Computed values

Measurements on SnO2 (P42/mnm) find an ionisation energy of 7.9 eV. Calculations on the (0001) surface of SnO2 (P3221) (10.6 Å film) with GGA-PBE yield an ionization energy of 7.45 eV.
Calculations on a 2D form of rhombohedral GeSb₂Se₄ (#160) (1 ML) with HSE (remark: doubtful) yield an ionization energy of 4.99 eV.
Calculations on a 2D form of ordered SnSe₀.₅S₁.₅ with GGA-PBE yield an ionization energy of 6.52 eV.
Calculations on the (001) facet of monoclinic Ba₂MnO₃ (#15) (19.0-Å-thick slab) with GGA-PBE (remark: not the ground state) yield an ionization energy of 2.17 eV.
With PBE+rVV10L, we obtain for a 2D form of monoclinic ordered W₀.₅Mo₀.₅S₁.₅Se₀.₅ (#8) (1 ML) (remark: doubtful) an ionization energy of 5.89 eV.
Calculations on the (100) facet of orthorhombic ZrGeO₄ (#65) (13.1-Å-thick slab) with GGA-PBE yield an ionization energy of 7.72 eV.
Calculations on the (110) surface of InN (F-43m) (10.6 Å film) with GGA-PBE yield an ionization energy of 5.14 eV.
Calculations on the (112̄0) facet of rhombohedral ordered Cd₀.₅Mg₀.₅S₀.₅Se₀.₅ (#160) (4.2-Å-thick slab) with LDA yield an ionization energy of 6.36 eV.
With LDA, we obtain for the (112̄0) facet of 2H-CuInO₂ (6.6-Å-thick slab) an ionization energy of 5.10 eV.
Calculations on the (100) facet of tetragonal Ga₂InPAs₂ (#119) (8.1-Å-thick slab) with GGA-PBEsol yield an ionization energy of 4.91 eV.
In experiments on SnO (P4/nmm), the ionisation energy is 4.65 eV (film, p-type, measured in air, photoelectron spectroscopy in air). Calculations on a 2D form of α-SnO (thickness of 2 layers) with LDA yield an ionization energy of 4.80 eV.
Calculations on a 2D form of trigonal ordered In₀.₅Ga₀.₅Se (#164) (thickness of 2 layers) with revPBE+D3(BJ) yield an ionization energy of 5.21 eV.